Computed values

| Compound | Space group | System | Functional | Calculated energy band gap [eV] | experiment |
|---|---|---|---|---|---|
| orthorhombic TiNbMoCo | Imm2 | (100) surface, 6.4 Å thick film | r2SCAN meta-GGA | 0.00 | - |
| hexagonal CaBSi | P-6m2 | (11-20) surface, 10.6 Å thick film | HSE06 hybrid DFT | 0.00 | - |
| orthorhombic Hf5ZrFeSn2 | Amm2 | - | HSE06 hybrid DFT | 0.00 | - |
| fluorite-type PtSn2 | - | - | HSE12s+SOC | 0.00 | - |
| monoclinic HgZnSSe | Pm | (010) surface, 14.1 Å thick film | r2SCAN meta-GGA | 1.28 | - |
| ZrAuGa | Pnma | (110) surface, 6.9 Å film | HSE06 hybrid DFT | 0.00 | - |
| tetragonal TlGaSe2 | I4/mcm | - | GW (G0W0 from HSE06) | 1.16 | TlGaSe2 (monoclinic, C2/c): band gap = 1.95 eV (indirect) |
| hexagonal Ta2CN | P-6m2 | (11-20) surface, 4.5 Å thick film | DFT-LDA | 0.00 | - |